Computed values

rutile TiO2 with 1 Gd for Ti and 1 Ta for Ti in 8 formula units, lowest arrangement found, stress-free, space group P1, the ideal rutile cell's axes a ≤ b, single domain at 0 K and fixed strain by LDA (remark: the same calculation in r2SCAN+rVV10 missed its lab check; the cell is polar, so this may be a frozen ferroelectric's response; undoped rutile TiO2 comes out much too soft) => average total (electronic + ionic) dielectric constant 95.9, static dielectric tensor component εaa 94.2, b-axis static dielectric constant 100, c-axis static dielectric constant 93.6
tetragonal P42/nmc ZrO2 with La substituting 12.5% of the cation sites and charge-compensating vacancies on 3.12% of the O sites, film constrained in plane to the (001) net of the polar phase, biaxially strained by 0%, own lowest-energy orientation, alloy modeled by one Zr28La4O62 SQS by r²SCAN+rVV10 (remark: this method missed its lab check; the tetragonal cell is distorted, and is tetragonal only on average; functionals disagree widely) => mean static k value at fixed strain 100.4, out-of-plane static dielectric constant (constant strain, c axis in plane) 81.9, smallest principal component of the clamped static dielectric tensor 23.7, intermediate principal clamped static permittivity ε^S 59.0, largest principal static εr at constant strain 218.5
polar Pca2₁ phase of HfO2 with 6.25 cat.% Ti, (111) film, biaxial strain ε = -3%, one quasi-random cation arrangement in a Hf30Ti2O64 cell by r²SCAN (remark: not checked against measurements) => mean static k value at fixed strain 21.7, static relative permittivity εr along the film normal at constant strain 24.2, tr(ε∞)/3 4.87, static dielectric constant along the long a axis at fixed strain 19.2, clamped static relative permittivity along b 23.2, polar-axis (c) static dielectric constant, strain-clamped 22.6
P21/c monoclinic ZrO2 with 6.25% La and 3.12% Si cation-site substitution and 1.56% compensating O-site vacancies, no applied stress, one SQS realization with cell contents Zr29La2SiO63 by r²SCAN => mean static k value at fixed strain 20.8, smallest principal component of the clamped static dielectric tensor 17.6, intermediate principal clamped static permittivity ε^S 21.2, largest principal static εr at constant strain 23.7
tetragonal (P42/nmc) HfO2 with Ca on 6.25% of the cation sites and compensating vacancies on 3.12% of the O sites, stress-free, one quasi-random Hf30Ca2O62 cell by LDA (remark: the same calculation in r2SCAN+rVV10 missed its lab check; the tetragonal cell is distorted, and is tetragonal only on average) => mean static k value at fixed strain 27.9, smallest principal component of the clamped static dielectric tensor 24.6, intermediate principal clamped static permittivity ε^S 26.8, largest principal static εr at constant strain 32.4
monoclinic P21/c ZrO2, polar-phase (101) in-plane lattice, ε∥ = +2%, this phase in its lowest-energy epitaxial orientation by r²SCAN+rVV10 (remark: not checked against measurements) => mean static k value at fixed strain 20.4, static permittivity normal to the film (at fixed strain, with its long axis at about 45° to the film's normal, its twofold axis in the film's plane and the normal within its obtuse angle) 22.4, tr(ε∞)/3 5.04, smallest principal component of the clamped static dielectric tensor 18.4, intermediate principal clamped static permittivity ε^S 20.0, largest principal static εr at constant strain 22.9
rutile-type TiO2–HfO2 superlattice with (110) interfaces, 3 and 1 cation planes in turn, stress-free, space group Pm, the ideal rutile cell's axes a ≤ b, single domain at 0 K and fixed strain by LDA (remark: the same calculation in r2SCAN+rVV10 missed its lab check; the rutile cell can't hold a distortion that may lower it; the cell is polar, so this may be a frozen ferroelectric's response; its symmetry isn't settled; undoped rutile TiO2 comes out much too soft) => average total (electronic + ionic) dielectric constant 146, ε⊥(ω = 0) normal to the layers 98.6, static dielectric tensor component εaa 71.9, b-axis static dielectric constant 71.9, c-axis static dielectric constant 295
tetragonal P42/nmc Hf0.5Zr0.5O2 with Mg substituting 3.12% of the cation sites and charge-compensating vacancies on 1.56% of the O sites, film constrained in plane to the (111) net of the polar phase, biaxially strained by -1%, own lowest-energy orientation, alloy modeled by one Zr16Hf15MgO63 SQS by GGA-PBEsol (remark: the same calculation in r2SCAN+rVV10 missed its lab check; the tetragonal cell is distorted, and is tetragonal only on average) => mean static k value at fixed strain 37.2, out-of-plane static permittivity at fixed strain, fourfold axis about 55° from the film normal 38.5, smallest principal component of the clamped static dielectric tensor 21.8, intermediate principal clamped static permittivity ε^S 42.8, largest principal static εr at constant strain 46.9
polar orthorhombic HfO2 (space group 29) with cation-site Sr at 3.12% and compensating O vacancies on 1.56% of the O sublattice, (111) film, biaxial strain ε = -1%, one quasi-random cation arrangement in a Hf31SrO63 cell by LDA (remark: not checked against measurements) => mean static k value at fixed strain 20.7, static relative permittivity εr along the film normal at constant strain 21.6, tr(ε∞)/3 5.11, static dielectric constant along the long a axis at fixed strain 18.6, clamped static relative permittivity along b 22.1, polar-axis (c) static dielectric constant, strain-clamped 21.3
perovskite BaTiO3 with 6 Hf for Ti in 8 formula units, one quasi-random cell, stress-free, space group P4mm, pseudocubic axes a ≤ b ≤ c, single domain at 0 K and fixed strain by r²SCAN+rVV10 with PBEsol's Born charges and ε∞ (remark: this method missed its lab check; the cell is polar, so this may be a frozen ferroelectric's response) => average total (electronic + ionic) dielectric constant 51.9, static dielectric tensor component εaa 62.7, b-axis static dielectric constant 62.7, c-axis static dielectric constant 30.3
anatase TiO2 supercell of 8 formula units with 1 Y and 1 V substituting for Ti, stress-free monoclinic cell (Cm), most stable ordering examined, axes of the anatase prototype with a ≤ b, constant-strain values for one domain at 0 K by r²SCAN+rVV10 with PBEsol's Born charges and ε∞ (remark: this method missed its lab check; a very soft mode makes the permittivity uncertain along one axis; functionals disagree over twofold along one direction; functionals give different space groups; the cell is polar, so this may be a frozen ferroelectric's response) => average total (electronic + ionic) dielectric constant 112, static dielectric tensor component εaa 263, b-axis static dielectric constant 52.8, c-axis static dielectric constant 21.4
Hf0.5Zr0.5O2, tetragonal, S.G. P42/nmc, 6.25% of cation sites occupied by Si, film constrained in plane to the (001) net of the polar phase, biaxially strained by +2%, own lowest-energy orientation, alloy modeled by one Hf15Zr15Si2O64 SQS by r²SCAN (remark: the same calculation in r2SCAN+rVV10 missed its lab check; the tetragonal cell is distorted, and is tetragonal only on average) => mean static k value at fixed strain 21.6, out-of-plane static dielectric constant (constant strain, c axis in plane) 23.8, smallest principal component of the clamped static dielectric tensor 17.6, intermediate principal clamped static permittivity ε^S 23.0, largest principal static εr at constant strain 24.3
tetragonal Hf0.5Zr0.5O2 (P42/nmc) with cation sites 6.25% occupied by La and O sites 1.56% vacant for compensation and 1.56% vacant uncompensated, no applied stress, one SQS realization with cell contents Hf15Zr15La2O62 by LDA (remark: the same calculation in r2SCAN+rVV10 missed its lab check; the tetragonal cell is distorted, and is tetragonal only on average; the cell is held, and may deform if free; linear only in small fields; functionals disagree widely) => mean static k value at fixed strain 37.6, smallest principal component of the clamped static dielectric tensor 24.7, intermediate principal clamped static permittivity ε^S 40.0, largest principal static εr at constant strain 48.0
tetragonal Hf0.5Zr0.5O2:Al,Ta (P42/nmc, 12.5% Al and 12.5% Ta relative to all cations), no applied stress, one SQS realization with cell contents Hf12Zr12Al4Ta4O64 by r²SCAN+rVV10 (remark: this method missed its lab check; the tetragonal cell is distorted, and is tetragonal only on average) => mean static k value at fixed strain 25.8, smallest principal component of the clamped static dielectric tensor 16.7, intermediate principal clamped static permittivity ε^S 26.8, largest principal static εr at constant strain 33.8
tetragonal ZrO2:Ga,Ta (P42/nmc, 6.25% Ga and 6.25% Ta relative to all cations), no applied stress, one SQS realization with cell contents Zr28Ga2Ta2O64 by LDA (remark: the same calculation in r2SCAN+rVV10 missed its lab check; the cell is held, and may deform if free) => mean static k value at fixed strain 45.5, smallest principal component of the clamped static dielectric tensor 19.6, intermediate principal clamped static permittivity ε^S 51.1, largest principal static εr at constant strain 65.6
tetragonal HfO2 (P42/nmc) in which strontium takes 6.25% of the metal sites by successively filling neighboring metal planes normal to the polar phase's c axis and is compensated by vacancies at 3.12% of the oxygen positions, supercell of Hf30Sr2O62, σij = 0 for all components by GGA-PBEsol (remark: the same calculation in r2SCAN+rVV10 missed its lab check; the tetragonal cell is distorted, and is tetragonal only on average) => mean static k value at fixed strain 31.2, smallest principal component of the clamped static dielectric tensor 26.9, intermediate principal clamped static permittivity ε^S 30.3, largest principal static εr at constant strain 36.5